low-density amorphous InGaZnO4 (4.75 g/cm³), In atom (neighbours O at 2.04, 2.09 and 2.18 Å; nearest metal Zn at 2.77 Å; 3.41 Å from the defect) with the most spin in its sphere at an O vacancy holding one H (charge 0; as H on metal; the missing O was bonded to 2 In and 1 Ga; nearest metals Ga at 1.7 Å, In at 1.9 Å, Ga at 3.3 Å, In at 3.4 Å and Zn at 3.7 Å) by r2SCAN (remark: not checked against measurements; a learned potential made the glass; this method's Ga and In couplings were 30 to 70% too small in two measured radicals; the isotropic part lacks core polarization; this form is never the stable one in HSE06) => isotropic ¹¹⁵In hyperfine coupling 6511 MHz, principal ¹¹⁵In hyperfine value (smallest in size) 6406 MHz, principal ¹¹⁵In hyperfine value (middle in size) 6407 MHz, principal ¹¹⁵In hyperfine value (largest in size) 6719 MHz
amorphous oxide with a metal composition of In:Ga:Zn = 3:1:1, In atom (neighbours O at 2.05, 2.10, 2.15, 2.22 and 2.22 Å; nearest metal Ga at 3.15 Å; 4.66 Å from the defect) at an O vacancy (charge +1; the missing O was bonded to 4 In; nearest metals In at 2.1 Å, In at 2.2 Å, In at 2.5 Å, In at 2.6 Å and In at 3.6 Å) by r2SCAN (remark: not checked against measurements; a learned potential made the glass; the structure isn't a minimum in HSE06; this method's Ga and In couplings were 30 to 70% too small in two measured radicals; the isotropic part lacks core polarization; this form is never the stable one in HSE06) => isotropic ¹¹⁵In hyperfine coupling 129 MHz, principal ¹¹⁵In hyperfine value (smallest in size) 123 MHz, principal ¹¹⁵In hyperfine value (middle in size) 124 MHz, principal ¹¹⁵In hyperfine value (largest in size) 140 MHz